DFT results

Sn2HfGeP4 [Cm] was studied in DFT-HSE06, where its mass per unit volume equals 4.830 g/cm³, its mean distance to the closest neighbouring atom equals 2.408 Å, its unit-cell edge length a equals 11.10 Å, its b equals 7.036 Å, its lattice parameter c equals 6.390 Å and its lattice angle β of the conventional cell equals 122.4 degrees. Within DFT-r2SCAN, Rb2BeO2 [Ibam] is found to have a mass per unit volume of 4.136 g/cm³, a mean distance to the closest neighbouring atom of 2.106 Å, a unit-cell edge length a of 6.619 Å, a b of 11.09 Å, a lattice parameter c of 4.638 Å and an avg. NN distance at the Be site (4 neighbors) of 1.695 Å. Within DFT-r2SCAN, bcc Sr is found to have a mass per unit volume of 2.619 g/cm³, a mean distance to the closest neighbouring atom of 4.163 Å, a unit-cell edge length a of 4.807 Å and a minimum nearest-neighbour distance for Sr of 4.163 Å. In experiments on it, the density is 2.52 g/cm³ (γ, bcc, high-temperature phase, actual measurement temperature unclear) and a = 4.87 Å (β, bcc, above 547 C). Within DFT-r2SCAN, TaNb<sub>3</sub>V<sub>4</sub>Al<sub>4</sub> [Pmm2] is found to have a mass per unit volume of 6.880 g/cm³, a mean distance to the closest neighbouring atom of 2.649 Å, a unit-cell edge length a of 4.932 Å, a b of 5.132 Å, a lattice parameter c of 7.355 Å and an average distance between Ta and its 16 nearest neighbours of 3.013 Å. Co<sub>2</sub>ZnGe<sub>2</sub> [P-3m1] was studied in DFT-r2SCAN, where its mass per unit volume equals 8.265 g/cm³, its mean distance to the closest neighbouring atom equals 2.370 Å, its unit-cell edge length a equals 4.011 Å, its lattice parameter c equals 4.736 Å and its avg. NN distance at the Zn site (6 neighbors) equals 2.443 Å. Within r²SCAN+D3(BJ), HfZr<sub>3</sub>S<sub>8</sub> [Pm] is found to have a mass per unit volume of 4.282 g/cm³, a mean distance to the closest neighbouring atom of 2.553 Å, a unit-cell edge length a of 6.343 Å, a b of 3.664 Å, a lattice parameter c of 12.01 Å and a lattice angle β of the conventional cell of 100.1 degrees. HfSnO<sub>4</sub> [C2/c] was studied in DFT-r2SCAN, where its mass per unit volume equals 8.825 g/cm³, its mean distance to the closest neighbouring atom equals 2.026 Å, its unit-cell edge length a equals 6.840 Å, its b equals 10.55 Å, its lattice parameter c equals 5.047 Å and its lattice angle β of the conventional cell equals 131.7 degrees. Within DFT-r2SCAN, BaSnO<sub>3</sub> [Cmcm] is found to have a mass per unit volume of 6.922 g/cm³, a mean distance to the closest neighbouring atom of 2.225 Å, a unit-cell edge length a of 3.255 Å, a b of 11.33 Å, a lattice parameter c of 7.913 Å and an avg. NN distance at the Ba site (8 neighbors) of 2.743 Å. In experiments on BaSnO3 (Pm-3m), the density is 7.23 g/cm³ (calculated from lattice parameter). TiRh<sub>2</sub>Ge [I4/mmm] was studied in DFT-r2SCAN, where its mass per unit volume equals 9.623 g/cm³, its mean distance to the closest neighbouring atom equals 2.673 Å and its average distance between Ge and its 12 nearest neighbours equals 2.715 Å. FeInAl2 [I4/mmm] was studied in DFT-PBEsol, where its mass per unit volume equals 6.211 g/cm³, its mean distance to the closest neighbouring atom equals 2.753 Å, its unit-cell edge length a equals 3.893 Å, its lattice parameter c equals 7.924 Å and its avg. NN distance at the Fe site (12 neighbors) equals 2.769 Å. NaC [P-62m] was studied in DFT-r2SCAN, where its mass per unit volume equals 1.791 g/cm³, its mean distance to the closest neighbouring atom equals 1.958 Å, its unit-cell edge length a equals 6.672 Å, its lattice parameter c equals 5.051 Å and its avg. NN distance at the Na site (6 neighbors) equals 2.677 Å. Measurements on NaC (tetragonal, I41/acd) find a density of 1.575 g/cm³. Within DFT-r2SCAN, AgInSTe [I2<sub>1</sub>2<sub>1</sub>2<sub>1</sub>] is found to have a mass per unit volume of 5.483 g/cm³, a mean distance to the closest neighbouring atom of 2.600 Å, a unit-cell edge length a of 6.080 Å, a b of 6.330 Å, a lattice parameter c of 12.04 Å and an avg. NN distance at the In site (4 neighbors) of 2.649 Å. Within DFT-r2SCAN, Fe<sub>2</sub>Sn<sub>3</sub>Si [I4mm] is found to have a mass per unit volume of 7.306 g/cm³, a mean distance to the closest neighbouring atom of 2.622 Å, a unit-cell edge length a of 4.349 Å, a lattice parameter c of 11.92 Å, an average distance between Si and its 5 nearest neighbours of 2.573 Å and an average distance between Sn and its 5 nearest neighbours of 2.762 Å. Ga3Al [Pm-3m] was studied in DFT-r2SCAN, where its mass per unit volume equals 5.744 g/cm³, its mean distance to the closest neighbouring atom equals 2.890 Å, its unit-cell edge length a equals 4.087 Å and its avg. NN distance at the Ga site (12 neighbors) equals 2.890 Å. Within DFT-PBEsol, Mg2Pb3 [R-3m] is found to have a mass per unit volume of 8.328 g/cm³, a mean distance to the closest neighbouring atom of 3.204 Å, a unit-cell edge length a of 3.451 Å, a lattice parameter c of 38.88 Å and an avg. NN distance at the Pb site (12 neighbors) of 3.382 Å. Al<sub>3</sub>NPSb [P3m1] was studied in DFT-PBEsol, where its mass per unit volume equals 3.655 g/cm³, its mean distance to the closest neighbouring atom equals 2.191 Å, its unit-cell edge length a equals 3.653 Å, its lattice parameter c equals 9.738 Å and its d<sub>avg</sub> (Al site to first-shell neighbours) equals 2.297 Å.